Q: What does PBE give for Cu3Au-type Pt$_{3}$Zn?
A: The heat of formation is -0.32 eV/atom.

Q: What does PET-OMAD-S (machine-learned potential) give for tetragonal HfNbC$_{2}$ in P4/mmm?
A: The heat of formation is -0.85 eV/atom.

Q: What does PBE give for tetragonal HfTaNb$_{2}$C$_{4}$ in P4/mmm (remark: doubtful: it includes the strain energy of another functional's geometry)?
A: The heat of formation is -0.72 eV/atom.

Q: What does PET-OMAD-S (machine-learned potential) give for cubic RbNa$_{3}$Br$_{4}$ in Pm$\bar{3}$m?
A: The heat of formation is -1.64 eV/atom.

Q: What does PET-OMat-S (machine-learned potential) give for cubic VCl$_{2}$ in Fm$\bar{3}$m?
A: The heat of formation is -0.92 eV/atom.
When VCl2 (P-3m1) is measured, the formation enthalpy is -452 kJ/mol (298 K).

Q: What does PET-OMat-S (machine-learned potential) give for BeAl2C2 in P-3m1?
A: The heat of formation is 0.20 eV/atom.

Q: What does PBEsol give for HfMoC2 in P-4m2?
A: The heat of formation is 0.07 eV/atom.

Q: What does AM05 give for hexagonal Zr$_{2}$RuC in P6$_{3}$/mmc (remark: doubtful: it includes the strain energy of another functional's geometry)?
A: The heat of formation is -0.48 eV/atom.

Q: What does r2SCAN give for cubic TiSi in Fm$\bar{3}$m?
A: The heat of formation is -0.46 eV/atom.
Measurements on TiSi (Pnma) find a formation enthalpy of -39.2 kcal/mol, or -0.85 eV/atom (298 K).

Task: estimate the TPSS result for Hf3Ge in Pm-3n (remark: doubtful: it includes the strain energy of another functional's geometry).
Answer: heat of formation -0.27 eV/atom

Q: What does PBEsol give for cubic LiPd$_{7}$ in Fm$\bar{3}$m?
A: The heat of formation is -0.15 eV/atom.

Task: estimate the PBEsol result for trigonal ZrSi$_{2}$N$_{3}$ in P$\bar{3}$m1.
Answer: heat of formation -0.74 eV/atom

Q: What does r2SCAN give for hexagonal TaNbN$_{2}$ in P$\bar{6}$m2 ((1,1) superlattice)?
A: The heat of formation is -1.34 eV/atom.

Q: What does LAK give for trigonal Al$_{3}$AsSb$_{2}$ in P3m1?
A: The heat of formation is -0.31 eV/atom.

Task: estimate the r2SCAN result for orthorhombic Hf$_{2}$TiC$_{3}$ in Immm (remark: doubtful: it includes the strain energy of another functional's geometry).
Answer: heat of formation -1.08 eV/atom

Task: estimate the PBEsol result for Hf$_{2}$CSn MAX phase.
Answer: heat of formation -0.85 eV/atom

Q: What does revPBE give for tetragonal CdZn$_{2}$S$_{3}$ in I$\bar{4}$m2 (remark: doubtful: it includes the strain energy of another functional's geometry)?
A: The heat of formation is -0.69 eV/atom.

Task: estimate the MACE-MPA-0 (machine-learned potential) result for nickeline (NiAs).
Answer: heat of formation -0.29 eV/atom
In experiments on it, the formation enthalpy is -72 kJ/mol (hexagonal, 298 K).

Q: What does PBEsol give for trigonal RhCu in P3m1?
A: The heat of formation is 0.06 eV/atom.

Q: What does PBEsol give for cubic WV$_{2}$Ru in Fm$\bar{3}$m?
A: The heat of formation is -0.20 eV/atom.

Task: estimate the PET-OMat-S (machine-learned potential) result for trigonal IrRhAg$_{2}$ in P3m1.
Answer: heat of formation 0.16 eV/atom

Q: What does LDA give for tetragonal K$_{2}$ZnF$_{4}$ in I4/mmm (remark: doubtful: it includes the strain energy of another functional's geometry)?
A: The heat of formation is -2.80 eV/atom.

Q: What does PET-OMAD-S (machine-learned potential) give for cubic Nb$_{6}$SnSb in Pm$\bar{3}$?
A: The heat of formation is -0.28 eV/atom.

Q: What does PBEsol give for Zr2Mo2CN in I-4m2?
A: The heat of formation is -0.55 eV/atom.